H-covered Ir(100) at a coverage of 0.9 H atoms/nm², starting from the clean surface, reaction H(g) → H(surface), A = 1.18 nm² per surface cell by r2SCAN+rVV10 (remark: this method missed its lab check) -> average ΔE of reaction over the coverage range from zero to the present coverage -3.12 eV
3C-SiC [F-43m, cubic], Si monovacancy (VSi), spin-polarized, total moment 1 μB at charge state +1 and 0 μB at charge state 0 by r2SCAN meta-GGA (remark: the same atoms are lower as another defect; may be a broken-symmetry spin state; the spin is unsure; one charge would lose its carrier to a band; depends on the cell's size; from an extrapolated curve; such barriers missed their lab check, and real ones can be far lower) -> Marcus barrier for valence-band hole capture by the 0 charge state 0.10 eV
D022 Al₃Nb [I4/mmm, tetragonal], r²SCAN geometry by r2SCAN + Boltzmann transport with a constant relaxation time (remark: this method missed its lab check on Hall coefficients for a constant mean free path; the mean Hall coefficient's sign depends on the scattering that is assumed) -> low-field Hall coefficient R_0 for H ∥ a at T = 295 K -68.1 ×10⁻¹⁰ m³/C, R_H (ordinary, B → 0, B ∥ c, T = 295 K, negative if electron-like) 44.1 ×10⁻¹⁰ m³/C, low-field ordinary Hall constant at 295 K, averaged over field directions (positive if hole-like) -30.7 ×10⁻¹⁰ m³/C
SrHfO₃ with the perovskite structure, (110) thin film at a biaxial misfit strain of -2%, Pnma symmetry, a ≤ b in pseudocubic notation, single-domain state at 0 K, mechanically clamped by DFT-LDA (remark: not checked against measurements) -> minimum principal static relative permittivity 22.0, intermediate principal static dielectric constant 23.1, largest eigenvalue of the static dielectric tensor 27.7
Pt [Fm-3m, cubic], sheared along [-1-12] on (111), cell otherwise free to relax by r2SCAN meta-GGA (remark: a lower, probably false magnetic state was set aside; past the first instability in r2SCAN) -> interatomic distance of the Pt-Pt neighbours stretched most by the load at 7% strain in shear 2.862 angstrom, interatomic distance of the Pt-Pt neighbours stretched most by the load at 10.5% strain in shear 2.915 angstrom, interatomic distance of the Pt-Pt neighbours stretched most by the load at 12.2% strain in shear 2.941 angstrom, interatomic distance of the Pt-Pt neighbours stretched most by the load at 14% strain in shear 2.967 angstrom, interatomic distance of the Pt-Pt neighbours stretched most by the load at 15.8% strain in shear 2.995 angstrom, interatomic distance of the Pt-Pt neighbours stretched most by the load at 17.5% strain in shear 3.024 angstrom
m-ZrO₂ (010) slab in vacuum (P21/c, 8 cation layers), no adsorbates by r2SCAN+rVV10 (remark: the same calculation in HSE06 missed its lab check; the k-mesh can miss a band edge) -> IE from the bulk valence band edge (two-face mean) 8.08 eV
gas-phase reaction Ir(EtCp)(chd) → Ir(chd) + EtCp, chd: 1,3-cyclohexadiene by r2SCAN-D4//PBE0-D3(BJ) (remark: not checked against measurements) -> enthalpy change for the reaction at 298 K 491.0 kJ mol⁻¹
theta-Al₂O₃, vacancy-vacancy pair (VAl–VO), charge +2, spin 3/2, on the Al site with 4 O at a mean 1.77 Å and the O site with 3 Al at a mean 1.83 Å, about Cs symmetry, nucleus: Al with 4 O at 1.76 to 1.79 Å, 5.98 Å from the atom with the most spin, mean of 2 alike by HSE06 hybrid DFT (remark: the ground state is unsure) -> ²⁷Al quadrupolar coupling constant -7.17 MHz, asymmetry parameter η 0.59, site spin magnetisation (Voronoi-cell integration) -0.003 electrons, s-projected spin magnetization within the atom's PAW sphere -0.002 electrons, l = 1 component of the spin population in the atom's PAW sphere -0.003 electrons, d-orbital spin population in the atom's PAW sphere 0.001 electrons
GaAs [F-43m, cubic], As PKA, 144-atom simulation box at 0 K, one trajectory at recoil energy 27.1 eV, 4 bonded Ga neighbours, knock-on direction tilted approx. 3° from [110] and 33° from the direction towards one of them, As atom 4.0 Å forward along the recoil axis and 0.2 Å off it by r2SCAN molecular dynamics -> kinetic energy of the primary knock-on atom at 680.54 fs 0.16 eV, kinetic energy of the primary knock-on atom at 1018.04 fs 0.02 eV
an isolated pair of neutral Al and Co atoms, lowest electronic state found, head-on collision, by centre-of-mass energy by scalar-relativistic Hartree-Fock (remark: not checked against measurements) -> r_min at 3000 eV 0.2929 angstrom
Ru(0001) (clean surface), reaction SiMe3Cl → C3H8ClSi* + H* (by C-H scission; SiMe3Cl = chlorotrimethylsilane), slab cell with a surface area of 1.01 nm² by r2SCAN+rVV10 -> d_TS(C–H) of the bond cleaved in the reaction 1.49 angstrom, TS imaginary frequency (lower bound) 992 cm^-1, zero-point energy correction to the transition-state energy relative to the separated reactants -0.18 eV
amorphous HfO2 with 6.7 OH per nm², H2 adsorbed on a full inhibitor layer of trimethoxy(propyl)silane (bound by Si(nPr)(OMe)3 + H* → SiC5H13O2* + CH4O; 2.5 per nm²), 1.19 nm² cell by r2SCAN+rVV10 (remark: one patch of a glass that a learned potential made; the reference surface relaxed to a lower form) -> closest-contact distance r_min from adsorbate H to surface H 2.67 angstrom, adsorbate net charge from Bader analysis 0.00 e
N(CH₃)₂(a) → CH₃NCH₂(a) + H(a) on the Si-terminated (112) face of the tetragonal polymorph of MoSi₂ by r2SCAN+rVV10//rev-vdW-DF2 (remark: not checked against measurements) -> reaction energy relative to isolated adsorbed species, without coadsorbate interactions 0.26 eV
BAs [F-43m, cubic], perfect dislocation with an angle of 60° between Burgers vector and line direction, Burgers vector 1/2⟨110⟩, line along ⟨110⟩, glide plane (111), core structure: glide set, with a 5/7 ring and a single period, dipole array with cores 17 Å apart by r2SCAN meta-GGA (remark: not checked against measurements; the cell has little or no gap, so it may not be converged) -> most acute bond angle at the boron core 97 degrees, upper limit of the bond-angle range at the B core 141 degrees
cristobalite-like GeSe₂ [I-42d, tetragonal], N dopant on a Se site (NSe) by r2SCAN+rVV10 -> d_NN(N–Ge) at q = 0 1.85 angstrom, displacement of N from the lattice site in charge state 0 0.65 angstrom
the reaction CH3N* → CH2N* + H* on Co/Si-terminated CoSi(100) by rev-vdW-DF2 (remark: this method missed its lab check) -> activation barrier relative to the adsorbed reactant 0.66 eV
Sc-terminated ScSi(010) with one Si atom 0.4 Å below the surface replaced by Ti, axes c < a < b by BEEF-vdW on rescaled rev-vdW-DF2 geometries (remark: the same calculation in rev-vdW-DF2 missed its lab check on pure metals; magnetic, but relaxed without spin; reference state: run without spin, though it may be magnetic) -> ΔE_seg (this site minus the equivalent site at 5.4 Å depth) -0.26 eV
InP [F-43m, cubic], P-site Ga at a perfect (undissociated) screw dislocation, Burgers vector 1/2⟨110⟩, line along ⟨110⟩, core structure: glide set, reconstructed with a double period, one defect per 16.7 Å of line by HSE06 on r2SCAN geometries (remark: not checked against measurements) -> thermodynamically stable defect charge state at the core, midgap Fermi level 0.00 e, thermodynamically stable defect charge state in bulk, midgap Fermi level 0.00 e, 0/-1 charge-state transition energy at the dislocation core, referenced to the bulk valence band edge 1.16 eV, ε(+1/0) − E_VBM in the bulk 0.52 eV, ε(0/-1) − E_VBM in the bulk 0.77 eV, ε(-1/-2) − E_VBM in the bulk 1.09 eV
As substituting for Si at the Σ3 (112)[1-10] symmetric tilt grain boundary in fluorite CoSi2, one solute atom per 1.04 nm² by DFT (PBEsol) (remark: not checked against measurements; the fracture surfaces are metastable) -> solute-induced change in the work of separation per solute atom in the Rice-Wang model, solute staying where cleavage leaves it (negative = embrittling) -0.85 eV
W(110) (clean surface), tetrakis(ethylmethylamido)hafnium adsorbed on a full inhibitor layer of bis(dimethylamino)dimethylsilane (bound by SiMe2(NMe2)2 → SiC4H12N* + C2H6N*; 1.3 per nm²), slab cell with a surface area of 1.48 nm² by transition-state theory on r2SCAN+rVV10 (remark: not checked against measurements; with estimated vibrations) -> log10 k_des (k_des in s⁻¹) for desorption of the intact molecule at 150 °C 11.7
transition state of the gas-phase reaction MoO2Br2 + Si(NH2)4 → MoO2(NHSi(NH2)3)Br + HBr, singlet path; second reactant: a molecular model of an amino group; surface modeled: silicon nitride by ωB97X-D3(BJ) (remark: another of the model's groups binds in the highest saddle, which may lie too low) -> r(Mo–Br) for the bond being broken 3.76 angstrom, Mayer bond order of the scissile molybdenum–bromine bond 0.09, r(H–N) for the bond being broken 1.53 angstrom, Mayer bond order of the scissile hydrogen–nitrogen bond 0.18, length of the developing molybdenum–nitrogen bond 2.05 angstrom, Mayer's bond order for the nascent molybdenum-nitrogen bond 0.75
a-In–Ga–Zn–O with cation ratio In:Ga:Zn = 5:1:6, O atom (neighbours Zn at 1.89 Å (which has 4 O), Zn at 1.91 Å (4 O), Zn at 2.07 Å (3 O), In at 2.21 Å (7 O); 2.88 Å from the defect) at an O vacancy (charge 0; the missing O was bonded to 1 In and 3 Zn; nearest metals In at 1.5 Å, Zn at 1.5 Å, Zn at 2.4 Å, Zn at 2.9 Å and In at 3.5 Å) by LAK on r2SCAN geometries (remark: such values missed their lab check; a learned potential made the glass; it may ionize in a larger cell; the sign means little, as η is near 1) -> ¹⁷O NMR quadrupolar coupling parameter C_Q 2.45 MHz, electric field gradient asymmetry parameter 0.88
F at a Σ = 7 (321)[-111] symmetric tilt boundary in BCC Mo, A = 0.93 nm² per solute by r2SCAN meta-GGA (remark: only its sign was checked against measurements) -> change in Griffith work of interfacial separation per solute atom (Rice-Wang, negative if embrittling), solute at the energetically preferred site on either fracture surface -3.27 eV, work of separation with solute minus that without, per area (solute at the most stable site of either fracture surface) -0.56 J m⁻²
AlN(0001) slab in which three of every four top aluminum atoms carry NH₂ and the fourth carries NH₃, reaction N-H* + MoO2Br2 → N-MoO2Br* + HBr, A = 1.00 nm², P = 10 Pa by transition-state theory on HSE06-D3(BJ)//r2SCAN+rVV10 (remark: r2SCAN+rVV10 missed its lab check on sticking probabilities; includes a surface proton's move; the polar slab has an unscreened field) -> Arrhenius activation energy of the reaction from the adsorbed state at 250 °C 0.60 eV, decadic logarithm of the rate coefficient in s⁻¹ for reaction out of the adsorbed state at 250 °C 7.9